DFT results

Crystal; Symmetry; System; Theory; Remark; Formation energy [eV per atom]
CeTe3; Cmcm; 2D sheet, 1-layer-thick film; DFT-LDA; doubtful: it includes the strain energy of another functional's geometry; -0.92
Zn6Te3S2Se; P-4m2; -; PET-OMAD-S (machine-learned potential); -; -0.54